Computed values

Mg-Zr-Co compound MgZrCo<sub>4</sub> (F-43m) / PBEsol / bulk modulus B 170 GPa
La-Pd-Sn compound LaPd<sub>2</sub>Sn<sub>2</sub> (C2/m) / PBEsol / bulk modulus B 98 GPa
PbTe3 (P4/mmm) / HSE06 / bulk modulus B 48 GPa
In<sub>5</sub>NP<sub>4</sub> (I-4) / PET-OMAD-S (machine-learned potential) / bulk modulus B 74 GPa
molybdenum vanadium carbide Mo<sub>4</sub>V<sub>2</sub>C<sub>3</sub> (P31m) / PBEsol / bulk modulus B 270 GPa
Mn-Pt-Ni compound MnPtNi<sub>2</sub> (P4/mmm) / PBEsol / bulk modulus B 216 GPa
InSiO<sub>3</sub> (P-31m) / PBE0-1/3 / bulk modulus B 140 GPa
Y2ZrZn (P4mm) / PBEsol / bulk modulus B 59 GPa